Computed values

* Mg2BaP2 in I4/mmm, #139, substitutional Si impurity at the P site (Si_P), sublattice concentration 1/18: WC (remark: doubtful: it includes the strain energy of another functional's geometry) substitution energy E_sub 2.30 eV